[r²SCAN+D3(BJ)] Mg₂VI₆ (P3̄1m), two-dimensional (2D) nanosheet, 1 monolayer: E_f = -1.3 eV per atom
[HSE06+D3(BJ)] PdSnSe₄ (P2/m), two-dimensional (2D) nanosheet, 1 monolayer (remark: doubtful: it includes the strain energy of another functional's geometry): E_f = -0.2 eV per atom
[rev-vdW-DF2] HfZrI₃BrCl₂ (P1): E_f = -1.5 eV per atom
[MS-B86bl] MgPtGa₃ (I4mm) (remark: doubtful: it includes the strain energy of another functional's geometry): E_f = -0.4 eV per atom
[SOGGA] MnCoNiSe3 (P21/m), sheet, 1 layer (remark: doubtful: it includes the strain energy of another functional's geometry): E_f = -0.3 eV per atom
[DFT-HSE06] Zn3CuSn3SiP8 (C2) (remark: doubtful: it includes the strain energy of another functional's geometry): E_f = -0.2 eV per atom
[DFT-PBEsol] In₃GaP₄ (Pm3̄m): E_f = 0.0 eV per atom
[DFT-PBEsol] K₂VBr₆ (Fm3̄m): E_f = -1.4 eV per atom
[DFT-HSE06] Cd₂GeAs₄ (Pnma) (remark: doubtful: it includes the strain energy of another functional's geometry): E_f = -0.2 eV per atom
[DFT-PBEsol] Ta₅WRu₆ (Immm): E_f = -0.3 eV per atom
[DFT-HSE06] Ti4MnAu3 (P4/mmm): E_f = -0.2 eV per atom
[DFT-HSE06] InGa₄AsSb₄ (R3m) (remark: doubtful: it includes the strain energy of another functional's geometry): E_f = -0.2 eV per atom
[DFT-PBEsol] LaGaSe₂ (Pm): E_f = -1.4 eV per atom
[DFT-PBEsol] L12 Ag₃In: E_f = -0.1 eV per atom
[DFT-PBEsol] Ca2AgPdZn (C2/c): E_f = -0.5 eV per atom
[DFT-PBEsol] Cs₄KRb₃Cd₈Sb₄As₄ (P1): E_f = -0.4 eV per atom
[DFT-r2SCAN] W₄Re₃MoSn₄ (Amm2): E_f = 0.1 eV per atom
[TM] RbMgSb (P4/nmm) (remark: doubtful: it includes the strain energy of another functional's geometry): E_f = -0.6 eV per atom
[DFT (LDA)] In2Ga4Te3Se3 (Cm) (remark: doubtful: it includes the strain energy of another functional's geometry): E_f = -0.4 eV per atom
[vdW-DF3-opt1] Ag16SiGe (C2/m) (remark: doubtful: it includes the strain energy of another functional's geometry): E_f = 0.1 eV per atom
[PET-OMAD-S (machine-learned potential)] ZrTi6Si4 (R-3m): E_f = -0.7 eV per atom
[PET-MAD-S 1.6 (machine-learned potential)] Ba₄SSe₃ (R3̄m): E_f = -2.4 eV per atom
[GAM] AgBi₂F₈ (C2/m) (remark: doubtful: it includes the strain energy of another functional's geometry): E_f = -2.2 eV per atom
[PET-OMat-S (machine-learned potential)] CaY₂Au₂CuIn₃ (Amm2): E_f = -0.6 eV per atom